Calculated properties

crystal & symmetry & case & method & remark & highest zone-center phonon [cm-1] \\
\hline
Pb$_{4}$HgS$_{5}$ & R$\bar{3}$m & - & MACE-MPA-0 (machine-learned potential) & without LO-TO splitting & 254 \\
Cu$_{2}$CdO$_{3}$ & Cmmm & - & DFT (PBEsol) & without LO-TO splitting & 614 \\
W$_{2}$Ca$_{3}$N$_{6}$ & I4/mmm & - & PET-OMat-S (machine-learned potential) & without LO-TO splitting & 899 \\
Ba$_{3}$GeO & Pm$\bar{3}$m & - & DFT-LDA & without LO-TO splitting & 218 \\
MoZrSe$_{2}$Te$_{2}$ & P2/m & - & rVV10 & without LO-TO splitting & 247 \\
NiCo$_{2}$ & P$\bar{3}$m1 & - & EAM (force field) & without LO-TO splitting & 275 \\
Zr2VMnGe2 & P-4m2 & - & DFT-LDA & without LO-TO splitting & 335 \\
GeBiSe & C2/m & - & PET-MAD-S 1.6+D3(BJ) (machine-learned potential) & without LO-TO splitting & 276 \\
In$_{2}$CuAgS$_{4}$ & I$\bar{4}$2m & - & PET-MAD-S 1.6 (machine-learned potential) & without LO-TO splitting & 313 \\
HfZrSe$_{2}$Te$_{2}$ & P2/m & - & rev-vdW-DF2 & without LO-TO splitting & 225 \\
SnCuPd$_{2}$ & P4/mmm & - & DFT (PBEsol) & without LO-TO splitting & 208 \\
CTe2 & Cmce & at 6 GPa & rVV10 & without LO-TO splitting & 955 \\